Compound & Space group & Case & Theory & Shortest Pb–N bond length, q = +1 [Å] & Distance of the Pb atom from the lattice site, charge +1 [Å] & Shortest Pb–N bond length, q = -1 [Å] & Distance of the Pb atom from the lattice site, charge -1 [Å] & Shortest Pb–N bond length, q = -2 [Å] & Distance of the Pb atom from the lattice site, charge -2 [Å] \\
\hline
YAl3N4 & Cm & Pb on Al's site, an ordered alloy, on the 2a site with 4 N neighbours at a mean 1.96 Å & HSE06 & 2.16 & 0.06 & 2.28 & 0.10 & 2.37 & 0.29 \\